β-Si<sub>3</sub>N<sub>4</sub>(0001) surface with 6.0 NH<sub>2</sub>/nm² and 6.0 NH/nm², reaction N-H* + N-Ga(NH2)2* → (N)2Ga(NH2)* + NH3 (condensation; following N-H* + GaMe3 → N-GaMe2* + CH4 and then N-GaMe2* + NH3 → N-GaMe(NH2)* + CH4 and then N-GaMe(NH2)* + NH3 → N-Ga(NH2)2* + CH4; the grafted Ga is bonded to one N and one NH2 of the surface), in-plane supercell area of 1.50 nm² by r2SCAN+rVV10 (remark: the saddle covers only part of the step) → TS bond length of the new H-N bond 1.04 Å, TS bond length of the scissile N-H bond 2.18 Å, TS bond length of the scissile Ga-N bond 1.98 Å
surface-bound NO on aluminum-terminated NiAl(100) by RPBE//rev-vdW-DF2 (remark: the same calculation in rev-vdW-DF2 missed its lab check) → E<sub>ad</sub> (negative = bound) -3.18 eV, E<sub>form</sub> (ref. NH<sub>3</sub>(g), H<sub>2</sub>O(g), H<sub>2</sub>(g)) 0.92 eV